DFT results

When an O atom (bonded to 1 In, 1 Ga and 2 Zn; 3.82 Å from the defect) at interstitial H (charge +1; as a hydroxyl; nearest metals Zn at 2.4 Å, Zn at 2.5 Å, Zn at 2.6 Å, In at 2.8 Å and In at 3.6 Å) in amorphous InGaZnO_x (In/Ga/Zn molar ratio 4/2/3) is calculated with HSE06 on r2SCAN geometries (remark: such values missed their lab check; a learned potential made the glass; includes a lasting rearrangement of the glass), the nuclear quadrupole coupling constant C_Q of ¹⁷O is -1.40 MHz. We ran r2SCAN on an O atom (bonded to 1 In and 2 Ga; 2.44 Å from the defect) at an O vacancy holding one H (charge -1; as H on metal; the missing O was bonded to 1 In, 1 Ga and 1 Zn; nearest metals Zn at 1.5 Å, Ga at 2.0 Å, In at 2.8 Å, In at 3.2 Å and Ga at 3.3 Å) in amorphous phase of InGaZnO₄ (270 K/ps quench) (remark: such values missed their lab check; a learned potential made the glass; it may ionize in a larger cell; metals trap two of the electrons, and in HSE06 such forms are almost never as stable as charge +1) and found that its nuclear quadrupole coupling constant C_Q of ¹⁷O is 5.42 MHz and its ηQ is 0.85.